DFT results

According to r²SCAN+rVV10, tetragonal BaMgHgP (No. 129) has a flat-surface absorptance averaged over the solar spectrum of 60 %, a localized surface plasmon resonance quality factor −ε1/ε2 at 633 nm of 0.00 and a 633 nm reflectivity of 34 %.
At the DFT (r2SCAN) level, hexagonal MgPtSn (No. 189) shows a flat-surface absorptance averaged over the solar spectrum of 34 %, a localized surface plasmon resonance quality factor −ε1/ε2 at 633 nm of 0.59, a 633 nm reflectivity of 67 %, a light transmittance τv of a layer of thickness 10 nm under daylight illumination of 30 % and a difference in reflectivity between polarization directions at a wavelength of 633 nm of 7 points.
At the DFT (r2SCAN) level, SrPdIn2 (Cmcm) shows a flat-surface absorptance averaged over the solar spectrum of 40 %, a localized surface plasmon resonance quality factor −ε1/ε2 at 532 nm of 0.19, a 532 nm reflectivity of 53 %, a light transmittance τv of a layer of thickness 10 nm under daylight illumination of 28 % and a difference in reflectivity between polarization directions at a wavelength of 532 nm of 16 points.
At the DFT (r2SCAN) level, cubic YPd2Cd (No. 225) shows a flat-surface absorptance averaged over the solar spectrum of 31 %, a localized surface plasmon resonance quality factor −ε1/ε2 at 633 nm of 0.69, a 633 nm reflectivity of 52 %, a light transmittance τv of a layer of thickness 10 nm under daylight illumination of 54 %, a difference in reflectivity between polarization directions at a wavelength of 633 nm of 0 points and a principal plasma energy ratio ħω_p,mid/ħω_p,max of 1.
According to DFT (r2SCAN), orthorhombic CaMgCd (No. 62) has a flat-surface absorptance averaged over the solar spectrum of 23 %, a localized surface plasmon resonance quality factor −ε1/ε2 at 350 nm of 1.22, a 350 nm reflectivity of 59 %, a light transmittance τv of a layer of thickness 10 nm under daylight illumination of 40 %, a difference in reflectivity between polarization directions at a wavelength of 350 nm of 17 points and a principal plasma energy ratio ħω_p,mid/ħω_p,max of 0.76.
At the DFT (r2SCAN) level, orthorhombic Sr2Pd2Cd (No. 71) shows a flat-surface absorptance averaged over the solar spectrum of 42 %, a localized surface plasmon resonance quality factor −ε1/ε2 at 350 nm of 0.04, a 350 nm reflectivity of 40 %, a light transmittance τv of a layer of thickness 10 nm under daylight illumination of 42 %, a difference in reflectivity between polarization directions at a wavelength of 350 nm of 16 points and a principal plasma energy ratio ħω_p,mid/ħω_p,max of 0.83.
According to DFT (r2SCAN), YMgPdSn (F-43m) has a flat-surface absorptance averaged over the solar spectrum of 47 %, a localized surface plasmon resonance quality factor −ε1/ε2 at 633 nm of 0.00, a 633 nm reflectivity of 55 %, a light transmittance τv of a layer of thickness 10 nm under daylight illumination of 24 %, a difference in reflectivity between polarization directions at a wavelength of 633 nm of 0 points and an average interband ε2 from 800 to 2500 nm of 10.3.
According to DFT (r2SCAN), trigonal Hf2Te3I (No. 156) has a flat-surface absorptance averaged over the solar spectrum of 63 %, a localized surface plasmon resonance quality factor −ε1/ε2 at 633 nm of 0.00, a 633 nm reflectivity of 40 % and a light transmittance τv of a layer of thickness 10 nm under daylight illumination of 54 %.
At the r²SCAN+rVV10 level, orthorhombic BaCu4As2 (No. 65) shows a flat-surface absorptance averaged over the solar spectrum of 53 %, a localized surface plasmon resonance quality factor −ε1/ε2 at 1550 nm of 1.73, a 1550 nm reflectivity of 80 %, a light transmittance τv of a layer of thickness 10 nm under daylight illumination of 37 %, a difference in reflectivity between polarization directions at a wavelength of 1550 nm of 33 points and a principal plasma energy ratio ħω_p,mid/ħω_p,max of 0.92.
According to DFT (r2SCAN), ScGa3Al2 (P-3m1) has a flat-surface absorptance averaged over the solar spectrum of 22 %, a localized surface plasmon resonance quality factor −ε1/ε2 at 633 nm of 0.69, a 633 nm reflectivity of 77 %, a light transmittance τv of a layer of thickness 10 nm under daylight illumination of 10 %, a difference in reflectivity between polarization directions at a wavelength of 633 nm of 1 points and a principal plasma energy ratio ħω_p,mid/ħω_p,max of 1.
According to r²SCAN+rVV10, cubic Nb6PdAu (No. 200) has a flat-surface absorptance averaged over the solar spectrum of 31 %, a localized surface plasmon resonance quality factor −ε1/ε2 at 633 nm of 0.19, a 633 nm reflectivity of 65 %, a light transmittance τv of a layer of thickness 10 nm under daylight illumination of 12 %, a difference in reflectivity between polarization directions at a wavelength of 633 nm of 0 points and an average interband ε2 from 800 to 2500 nm of 74.6.
According to r²SCAN+rVV10, RaOs2B2 (I4/mmm) has a flat-surface absorptance averaged over the solar spectrum of 63 %, a localized surface plasmon resonance quality factor −ε1/ε2 at 633 nm of 0.00, a 633 nm reflectivity of 34 %, a light transmittance τv of a layer of thickness 10 nm under daylight illumination of 43 %, a difference in reflectivity between polarization directions at a wavelength of 633 nm of 6 points and a principal plasma energy ratio ħω_p,mid/ħω_p,max of 1.
At the DFT (r2SCAN) level, cubic Ti6Cu8Be15 (No. 225) shows a flat-surface absorptance averaged over the solar spectrum of 39 %, a localized surface plasmon resonance quality factor −ε1/ε2 at 633 nm of 0.36, a 633 nm reflectivity of 61 %, a light transmittance τv of a layer of thickness 10 nm under daylight illumination of 24 %, a difference in reflectivity between polarization directions at a wavelength of 633 nm of 0 points and a principal plasma energy ratio ħω_p,mid/ħω_p,max of 1.
At the DFT (r2SCAN) level, MgTe3 (Im-3m) shows a flat-surface absorptance averaged over the solar spectrum of 18 %, a localized surface plasmon resonance quality factor −ε1/ε2 at 633 nm of 7.43, a 633 nm reflectivity of 93 % and a light transmittance τv of a layer of thickness 10 nm under daylight illumination of 71 %.
At the r²SCAN+rVV10 level, orthorhombic CaAuIn2 (No. 63) shows a flat-surface absorptance averaged over the solar spectrum of 39 %, a localized surface plasmon resonance quality factor −ε1/ε2 at 633 nm of 0.09, a 633 nm reflectivity of 56 %, a light transmittance τv of a layer of thickness 10 nm under daylight illumination of 20 % and a difference in reflectivity between polarization directions at a wavelength of 633 nm of 22 points.
According to DFT (r2SCAN), PdAsSe (P213) has a flat-surface absorptance averaged over the solar spectrum of 48 %, a light transmittance τv of a layer of thickness 200 nm under daylight illumination of 0.0 %, a 633 nm reflectivity of 46 %, a localized surface plasmon resonance quality factor −ε1/ε2 at 633 nm of 0.00 and a difference in reflectivity between polarization directions at a wavelength of 633 nm of 0 points.
According to DFT (r2SCAN), Ti5Al2C3 MAX phase has a flat-surface absorptance averaged over the solar spectrum of 49 %, a localized surface plasmon resonance quality factor −ε1/ε2 at 633 nm of 0.00, a 633 nm reflectivity of 46 %, a light transmittance τv of a layer of thickness 10 nm under daylight illumination of 27 % and a difference in reflectivity between polarization directions at a wavelength of 633 nm of 12 points.
According to r²SCAN+rVV10, Hg2GeSe (P-3m1) has a flat-surface absorptance averaged over the solar spectrum of 46 %, a localized surface plasmon resonance quality factor −ε1/ε2 at 633 nm of 0.28 and a 633 nm reflectivity of 57 %.
At the r²SCAN+rVV10 level, tetragonal SrCdBi2 (No. 139) shows a flat-surface absorptance averaged over the solar spectrum of 49 %, a localized surface plasmon resonance quality factor −ε1/ε2 at 555 nm of 0.00, a 555 nm reflectivity of 44 %, a light transmittance τv of a layer of thickness 10 nm under daylight illumination of 25 %, a difference in reflectivity between polarization directions at a wavelength of 555 nm of 12 points and a principal plasma energy ratio ħω_p,mid/ħω_p,max of 1.
At the DFT (r2SCAN) level, hexagonal YZnSi (No. 194) shows a flat-surface absorptance averaged over the solar spectrum of 53 %, a localized surface plasmon resonance quality factor −ε1/ε2 at 633 nm of 0.00, a 633 nm reflectivity of 48 %, a light transmittance τv of a layer of thickness 10 nm under daylight illumination of 26 %, a difference in reflectivity between polarization directions at a wavelength of 633 nm of 12 points and an average interband ε2 from 800 to 2500 nm of 8.0.
At the DFT (r2SCAN) level, Nb2B3 (Cmcm) shows a flat-surface absorptance averaged over the solar spectrum of 36 %, a localized surface plasmon resonance quality factor −ε1/ε2 at 450 nm of 0.08, a 450 nm reflectivity of 51 % and a difference in reflectivity between polarization directions at a wavelength of 450 nm of 6 points.
At the DFT (r2SCAN) level, hexagonal SnTaS2 (No. 194) shows a flat-surface absorptance averaged over the solar spectrum of 48 %, a localized surface plasmon resonance quality factor −ε1/ε2 at 633 nm of 0.25, a 633 nm reflectivity of 51 % and a light transmittance τv of a layer of thickness 10 nm under daylight illumination of 49 %.
According to DFT (r2SCAN), cubic IrGaGe (No. 216) has a flat-surface absorptance averaged over the solar spectrum of 31 %, a localized surface plasmon resonance quality factor −ε1/ε2 at 800 nm of 1.85, a 800 nm reflectivity of 83 %, a light transmittance τv of a layer of thickness 10 nm under daylight illumination of 37 % and a difference in reflectivity between polarization directions at a wavelength of 800 nm of 0 points.
At the DFT (r2SCAN) level, tetragonal MgPd2Sn2 (No. 115) shows a flat-surface absorptance averaged over the solar spectrum of 20 %, a localized surface plasmon resonance quality factor −ε1/ε2 at 555 nm of 2.49, a 555 nm reflectivity of 84 %, a light transmittance τv of a layer of thickness 10 nm under daylight illumination of 46 % and a difference in reflectivity between polarization directions at a wavelength of 555 nm of 4 points.